Calculated properties

- Na2SnGe2O6(OH)2 (P-1): r2SCAN conduction-band effective mass 0.42 mₑ
- monoclinic Ag$_5$Cu (C2/m): r2SCAN ratio of absorption cross-section to particle volume for a small sphere suspended in water at wavelengths of 400 to 700 nm 43 μm²/μm³, ratio of absorption cross-section to particle volume for a small sphere suspended in water at wavelengths of 700 to 1350 nm 0.43 μm²/μm³
- Pd6Zn5Sb (Cmmm): r2SCAN average volume of palladium atoms by Bader partitioning 16.8 Å^3, average volume of zinc atoms by Bader partitioning 11.5 Å^3, average volume of antimony atoms by Bader partitioning 18.4 Å^3
- tetragonal B$_2$Ir$_2$LaN$_2$Y (P4mm): r2SCAN average volume of lanthanum atoms by Bader partitioning 18.3 Å^3, average volume of yttrium atoms by Bader partitioning 14.1 Å^3, average volume of iridium atoms by Bader partitioning 17.6 Å^3, average volume of boron atoms by Bader partitioning 5.0 Å^3, average volume of nitrogen atoms by Bader partitioning 15.6 Å^3
- TiCo4Ir (F-43m): r2SCAN volume per atom 12.1 Å3/atom
- orthorhombic AlPt$_2$ (Pnma): r2SCAN volume per atom 14.6 Å3/atom
- tetragonal In$_4$Mg$_5$ (I4/mmm): r2SCAN Drude plasma frequency 7.44 eV, rms Fermi velocity ⟨v_F²⟩^(1/2) 11.1 ×10⁵ m/s, resistivity–mean free path product (ρλ) 10.5 ×10⁻¹⁶ Ω m², lowest plasma frequency ω$_p$ 7.42 eV, maximum Drude plasma frequency 7.45 eV, resistivity–mean free path product along the best axis 10.1 ×10⁻¹⁶ Ω m²
- orthorhombic BaCu$_2$Zn (Pmmn): r2SCAN electric field gradient (EFG) V$_{zz}$ at barium nuclei -13.1 ×10²¹ V/m², η of the EFG at Ba 0.08, unsigned quadrupole coupling constant (QCC) of Ba 74.5 MHz, highest NQR transition frequency for Ba 37.3 MHz, electric field gradient (EFG) V$_{zz}$ at copper nuclei 6.81 ×10²¹ V/m², η of the EFG at Cu 0.09